MgHg<sub>2</sub>(1 0 1) in I4/mmm, 10.5 Å film | PBEsol | mean distance to the nearest neighbour 2.928 Å | distance between the film's outermost nuclei 9.182 Å | shortest distance between two atoms 2.900 Å
TiNbMo2 in Imm2, (010) surface, 8.9 Å film | PBE | mean distance to the nearest neighbour 2.641 Å | distance between the film's outermost nuclei 6.628 Å | shortest distance between two atoms 2.601 Å
In<sub>2</sub>GaAl<sub>2</sub>As<sub>5</sub>(0 1 0) in Cm, 6.2 Å film | PBEsol | mean distance to the nearest neighbour 2.486 Å | distance between the film's outermost nuclei 4.796 Å | shortest distance between two atoms 2.429 Å
In<sub>3</sub>As<sub>2</sub>Sb(11-20) in P3m1, 8.8 Å film | PBEsol | mean distance to the nearest neighbour 2.656 Å | distance between the film's outermost nuclei 7.673 Å | shortest distance between two atoms 2.613 Å